Calculations on V2ReO6 (P-31m) with r2SCAN yield a calculated band gap of 0.00 eV.

Calculations on LuZr2CuGa2 (Cmcm) (treated as non-magnetic) with r2SCAN yield a calculated band gap of 0.00 eV.

With r²SCAN+U, we obtain for Ni5Mn2O8 (Immm) a calculated band gap of 1.05 eV.

Calculations on Tb2O2Te (I4/mmm) with HSE06 (remark: 4f levels left out) yield a calculated band gap of 1.85 eV.